We ran r2SCAN meta-GGA on RuFeCrGe (space group F-43m, #216) and found that its interband ε2 (0.5 eV) is 3.7, its interband ε2 (0.75 eV) is 21, its interband ε2 (1 eV) is 34, its interband ε2 (1.25 eV) is 35, its interband ε2 (1.5 eV) is 32 and its interband ε2 (2 eV) is 34.
When Pd12Ca (space group P6/mmm, #191) is calculated with r2SCAN meta-GGA, the reflectance (450 nm) is 57 %, the reflectance (550 nm) is 59 %, the reflectance (633 nm) is 63 % and the reflectance (650 nm) is 65 %.
We ran r2SCAN meta-GGA on Sn12CaCs10 (space group I-43m, #217) and found that its energy above hull is 12 meV/atom, its cohesive energy is 2.51 eV/atom, its density is 4.44 g/cm³ and its formation energy with spin-orbit coupling is -0.425 eV/atom.
We ran r2SCAN+U on Pd4Cu3SrO12 (space group Im-3, #204) and found that its site moments (Cu) is 0.63 μB, its site moments (Pd) is 0.07 μB and its site moments (O) is 0.07 μB.